Compound	Space group	Theory	Mean atomic volume [Å³/atom]
Mg2VB5	Cmcm	r2SCAN	9.2
RbTiVS4 (rubidium titanium vanadium sulfide)	Cm, #8	r2SCAN	23.8
Ti8Si16O47S	P1, #1	r2SCANh	11.7
Ru5Nb2SiB2	P4/mbm, #127	r2SCAN	12.5
intermetallic Sr5In	Cmcm, #63	r2SCAN	49.0
Ti8ON3	C2/m, #12	r2SCAN	12.3
Sc4Pt12B (scandium platinum boride)	Im-3m, #229	r2SCAN	15.4
TaI2Cl2	Immm, #71	r2SCAN+rVV10	30.1
ScAlB4 (scandium aluminum boride)	P6/mmm, #191	r2SCAN	9.2
KBaHfWO5N	Imm2	r2SCAN	13.7
Al3Li3SiTe4Se4	P2, #3	r2SCAN+rVV10	26.8
ReMo2Ca2RbO12	P2/c, #13	r2SCAN	14.5